DFT results

With DFT-r2SCAN, we obtain for a disordered solid solution of Sc0.25V0.75Ni2Sn in Fm-3m, no. 225 a mean magnitude of m_s(V) inside atomic spheres of 1.03 μB.